crystal, system, theory, remark, result
"slab model of the tetragonal ZrO₂ (101) surface (P42/nmc, free-standing, 6 cation layers)", "indexed on a 3.6 × 3.6 × 5.2 Å cell, with 2 H2O taken up on each face, doped with 2 La for Zr and 1 O vacancy per 45 Å² cell, dopants in the outermost cation layer", r2SCAN on r2SCAN+rVV10 geometries, not checked against measurements; includes a lasting rearrangement of the host; sensitive to the arrangement of H, change on doping in the vacuum-level step (face near the dopants minus far face) -0.59 eV
"slab model of the tetragonal Hf₀.₅Zr₀.₅O₂ (101) surface (P42/nmc, free-standing, 6 cation layers)", "indexed on a 3.6 × 3.6 × 5.2 Å cell, Hf and Zr in alternate planes, with 2 H2O taken up on each face, doped with 2 La for Hf and 1 O vacancy per 45 Å² cell, dopants in the second cation layer at the face with the higher vacuum level before doping", LDA on r2SCAN+rVV10 geometries, not checked against measurements; sensitive to the arrangement of H, change on doping in the vacuum-level step (face with the higher vacuum level before doping minus face with the lower vacuum level before doping) 0.59 eV